Simulation summary

We ran SevenNet-0+D3(BJ) (machine-learned potential) on the (001) surface of wolframite-type ScNbO4 [P2/c] (5.1 Å film) and found that its γ_surf is 1.3 J m-2.

We ran DFT (PBEsol) on a (010) slab of AuCuSb [Pmm2] (14.7 Å thick layer) and found that its γ_surf is 0.7 J m-2.

When the (11-20) surface of α-GeTe [R3m] (6.3 Å film) is calculated with DFT (PBE), the VBM depth below vacuum is 4.9 eV.

When C at the N position (site 3 of 5) in ordered Sc0.75In0.25N [Pmmm] (sublattice concentration 1/16) is calculated with SevenNet-l3i5 (machine-learned potential), the substitutional energy is 2.2 eV.

When Ca4HfSn3O12 [P-1] is calculated with DFT-LDA, the formation energy referenced to the Pnma phases of CaSnO3 and CaHfO3 is -3.822 meV atom⁻¹.

We ran r2SCAN meta-GGA on antifluorite magnesium germanide and found that its lattice constant a is 6.353 Å. Experimentally, Mg2Ge (Fm-3m) has a = 6.39 Å.

We ran r2SCAN+rVV10 on P at the S position in SSb2SeTe [P-1] (sublattice concentration 1/6) and found that its calculated occupied-unoccupied gap is 0.000 eV.

We ran DFT (PBEsol) on P substituting for Se in HgZnSSe [Pmm2] (1 in 8) and found that its substitutional energy is 1.4 eV.

When Mn substituting for Mg in Mg2VBr6 [P-31m] (1 in 6) is calculated with PET-OMat-S (machine-learned potential), the substitutional energy is 2.0 eV.

We ran SevenNet-l3i5 (machine-learned potential) on the (100) surface of orthorhombic NiGe [Pnma] (8.1 Å film) and found that its γ_surf is 1.3 J m-2.

When neutral antisite Ge on the Sn sublattice in Ge3Si2Sn [P3m1] (24-atom host supercell) is calculated with r2SCAN meta-GGA, the density of states N(E) averaged over approximately EF ± 0.4 eV is 0.043 states/eV per atom.

When a (11-20) slab of AlAs3BGa [P3m1] (5.8 Å thick layer) is calculated with PET-OMat-S (machine-learned potential), the γ_surf is 0.5 J m-2.

When Cd at the Al position in barium aluminum tantalate [P4/mmm] (sublattice concentration 1/4) is calculated with DFT (PBE) (remark: doubtful), the calculated largest spacing between adjacent energy levels near the Fermi level is 1.211 eV and the calculated occupied-unoccupied gap is 0.113 eV.

When an isolated sheet of arsenic triselenide [R-3m] (layer count 1) is calculated with r2SCAN+rVV10, the CBM depth below vacuum is 4.5 eV.

We ran DFT (PBEsol) on a (11-20) slab of ordered MgS0.5Se0.5 [R-3m] (5.6 Å thick layer) and found that its γ_surf is 1.0 J m-2.

We ran MACE-MPA-0 (machine-learned potential) on AlCo2Fe3 [P4/mmm] and found that its formation energy per atom is -0.1 eV atom⁻¹.

When an isolated sheet of ordered GaTe0.5Se0.5 [R3m] (2-layer) is calculated with DFT-LDA, the harmonic average of the effective mass of holes over crystal directions is 1.270 m0.

We ran PBE+D3(BJ) on In at the Al position (site 3 of 3) in ordered Ba0.5Sr0.5Al4 [C2/m] (sublattice concentration 1/24) and found that its calculated occupied-unoccupied gap is 0.000 eV.

We ran DFT (PBEsol) on a (10-10) slab of IrMn3 [P63/mmc] (8.9 Å thick layer) (remark: doubtful) and found that its density of states N(E) averaged over approximately EF ± 0.2 eV is 1.031 states/eV per atom.

When Co3NiSi8 [I4/mmm] is calculated with rev-vdW-DF2, the density of states N(E) averaged over approximately EF ± 0.4 eV is 0.274 states/eV per atom.

We ran PET-OMat-S (machine-learned potential) on neutral antisite Ge on the Pt sublattice in GeNiPtSi [P21/m] (32-atom cell, chemical potentials of the pure elements) and found that its energy of formation is 2.3 eV.

We ran GW (G0W0@PBE) on AlBN2 [P-4m2] and found that its calculated VBM–CBM gap is 4.6 eV.

We ran r2SCAN meta-GGA on Cd at the Mg position in ordered Mg0.5Zn0.5Ag3 [P4/mmm] (sublattice concentration 1/4) and found that its lattice constant a is 4.096 Å, its lattice parameter c is 8.122 Å, its average bond length at the dopant site (12 nearest neighbors) is 2.927 Å and its relative change in mean atomic volume is 0.414 %.

We ran DFT-LDA on a (11-20) slab of ClMg2P [P-6m2] (9.0 Å thick layer) (remark: doubtful: it includes the strain energy of another functional's geometry) and found that its γ_surf is 0.2 J m-2.